Computed values

3C-silicon carbide [F-43m, no. 216], nitrogen-for-carbon substitution (N_{C}), defect charge +1, concentration 1e20 cm⁻³, carrier-phonon scattering not included by PBEsol (partly with r2SCAN force constants) + T-matrix and Boltzmann transport (remark: the same calculation in r2SCAN missed its lab check on dopants that give free carriers; the defect's scattering is probably a little low; the change in the bonds probably reaches beyond the atoms calculated) → κL (300 K, defect IFC perturbation only) 465 W/m·K
diamond-cubic germanium, substitutional indium impurity (In_{Ge}), defect charge -1, concentration 1e20 cm⁻³, carrier-phonon scattering not included by HSE06 (partly with r2SCAN force constants) + T-matrix and Boltzmann transport (remark: the same calculation in r2SCAN missed its lab check on dopants that give free carriers) → κ_lat at 300 K with the defects modeled as pure mass disorder 59.4 W/m·K, κL (300 K, defect IFC perturbation only) 53.5 W/m·K